First-principles data

## w-Zn0.67Mg0.33O with 8.33% S on the anion sublattice, stress-free, one quasi-random Zn32Mg16O44S4 cell
r2SCAN+rVV10 results
remark: this method missed its lab check
basal-plane high-frequency permittivity ε∞,11, 3 ∥ c: 3.84
ε∞ (E ∥ c): 3.95

## wurtzite Zn0.67Mg0.33O with Si on 4.17% of the cation sites and compensating vacancies on 4.17% of the cation sites, stress-free, one quasi-random Zn28Mg16Si2O48 cell
r2SCAN+rVV10 results
remark: this method missed its lab check
basal-plane high-frequency permittivity ε∞,11, 3 ∥ c: 3.51
ε∞ (E ∥ c): 3.57

## wurtzite GaN with As on 4.17% of the anion sites, stress-free, Ga48N46As2 cell
GGA-PBEsol results
remark: the same calculation in r2SCAN+rVV10 missed its lab check
basal-plane high-frequency permittivity ε∞,11, 3 ∥ c: 6.23
ε∞ (E ∥ c): 6.55